Calculated properties

Formula, Functional, Remark, Reaction energy (each species adsorbed separately) [eV]
the reaction Al(CH3)BrCl* → Al(CH3)Cl* + Br* on Al-terminated D023-ZrAl3(110), r²SCAN+rVV10//rev-vdW-DF2, this method puts whole depositions too far uphill, -0.05